Fe3Co [Cmmm] by PBE -> maximum distance from Fe to its first-shell neighbors 2.475 angstrom
ZrV2N3 [I4/mmm] by SevenNet-0 (machine-learned potential) (remark: without LO-TO splitting) -> top zone-centre optical mode 525 1/cm